With PET-MAD, we obtain for the (10-14) surface of ZrCaP2 (R-3m, rhombohedral) an E_ads(H2O, molecular) (MLIP energies and geometries) of -0.69 eV.
With PET-MAD, we obtain for the (001) surface of Au4Ag2Pt3 (Cm, monoclinic) an E_ads(H2O, molecular) (MLIP energies and geometries) of -0.24 eV.